Computed values

Compound  System  Theory  Remark  Isotropic ¹¹⁵In HFCC [MHz]  Principal ¹¹⁵In hyperfine coupling constant of least magnitude [MHz]  Second-strongest principal hyperfine coupling to the indium-115 nucleus [MHz]  Largest-magnitude principal value of the ¹¹⁵In hyperfine tensor [MHz]
non-crystalline InGaZnO4  In atom (neighbours O at 2.15, 2.16, 2.20, 2.21, 2.26 and 2.35 Å; nearest metal Zn at 3.16 Å; 5.27 Å from the defect) at an O vacancy (charge +1; the missing O was bonded to 2 In and 2 Zn; nearest metals Zn at 1.9 Å, In at 2.1 Å, In at 2.4 Å, Ga at 3.0 Å and Zn at 3.4 Å)  r2SCAN meta-GGA  not checked against measurements; a learned potential made the glass; it may ionize in a larger cell; this method's Ga and In couplings were 30 to 70% too small in two measured radicals; the isotropic part lacks core polarization; this form is never the stable one in HSE06  91.1  90.3  90.5  92.5